Simulation summary

crystal, space group, system, functional, computed width of the largest electronic gap close to E_F [eV], computed energy gap between occupied and unoccupied states [eV]
Nb2Ir2GaBi, Fdd2, "Pd substituting for Ir, 1 in 8", LDA, 0.436, 0.000